Calculated properties

At the DFT (r2SCAN) level, the (40-1) surface of NbW4 (C2/m) shows a non-dissociative CO<sub>2</sub> adsorption energy with the r2SCAN functional of -2.15 eV.
At the DFT (r2SCAN) level, the (010) surface of MgRuSn2 (Cmcm) shows a non-dissociative CO<sub>2</sub> adsorption energy with the r2SCAN functional of -1.08 eV.
According to DFT (r2SCAN), the (111) surface of Ba<sub>3</sub>Ge<sub>5</sub> (Cmcm) has a non-dissociative CO<sub>2</sub> adsorption energy with the r2SCAN functional of -1.87 eV.
At the DFT (r2SCAN) level, the (010) surface of Rb<sub>2</sub>SnAs<sub>2</sub> (Ibam) shows a non-dissociative CO<sub>2</sub> adsorption energy with the r2SCAN functional of -0.70 eV.
According to DFT (r2SCAN), the (0001) surface of Re<sub>3</sub>Co (P6<sub>3</sub>/mmc) has a non-dissociative CO<sub>2</sub> adsorption energy with the r2SCAN functional of -0.52 eV.
According to DFT (r2SCAN), the (001) surface of Sc5Bi4Se (I4/mmm) has a non-dissociative CO<sub>2</sub> adsorption energy with the r2SCAN functional of -0.53 eV.